Simulation summary

According to DFT-r2SCAN, LiMgSi3As5 in Pna21 has an E_form of -0.33 eV atom⁻¹. At the DFT-r2SCAN level, BaTa2Si4O14 in Pc shows an E_form of -3.13 eV atom⁻¹.